formula  space group  system  functional  IP [eV]
BaPdTe  -  (110) thin film, about 11 Å thick (on the ordered crystal's own axes), with Ca for the outermost Ba  LDA  4.1
Rb₂ZrCl₄Br₂(101)  I4/m, #87  17.9 Å film  r²SCAN  7.0
CaCl₂  -  (101) thin film, about 14 Å thick, with F for the outermost Cl  HISS  7.3
Cd₂HgTe₃  -  (010) thin film, about 14 Å thick ({110} on the underlying cubic axes)  TASK  5.2